DFT results

rev-vdW-DF2 gives two α-In$_{2}$Se$_{3}$-type Al$_{2}$Se$_{3}$ layers, the upper one fourfold side up and the lower one fourfold side down, sliding from AbBcA BaCcB to AbBcA CbAaC stacking (stacking written from the bottom layer up, anion sites capitalized) (remark: not checked against measurements; sensitive to the choice of valence shells; a change to the β form may be easier than sliding) an E$_{barrier}$ for interlayer sliding of 15.53 meV per unit cell and an interlayer slip barrier per unit interface area of 1.265 meV/Å^2.